| compound | space group | system | functional | mean atomic volume [Å3/atom] |
|---|---|---|---|---|
| PbGe₃ | P3m1 | - | PBE | 29 |
| RuW₃ | P2/m | - | PBEsol | 15 |
| Sb4SeTe5 | Cm | - | rVV10 | 33 |
| NbSi₇C₈ | P3m1 | - | PET-OMAD-S (machine-learned potential) | 11 |
| InBP₂ | P4̄m2 | - | LDA | 17 |
| GeSi₂O₆ | C2 | +2% (001) biaxial strain | rigid-ion Morse (force field) | 14 |
| Mo₃Nb₂ | C2/m | +2% strain applied along the [100] axis | MACE-MPA-0 (machine-learned potential) | 17 |
| lead zirconate titanate 50/50 | P4mm | +2.4% (110) biaxial strain | PET-MAD-S 1.6 (machine-learned potential) | 14 |